First-principles data

Q: What does rev-vdW-DF2 give for Nb(CO)4(a) → Nb(CO)3(a) + CO(a) at the Si-terminated NbSi2(10-12) surface?
A: The Nb–C distance in the transition state, breaking bond is 2.30 Å, the TS imaginary mode frequency with a frozen slab (absolute value) is 222 cm⁻¹, the net adsorbate charge at the transition state from Bader analysis is -0.24 e and the ZPE correction to E_a,fwd is -0.03 eV.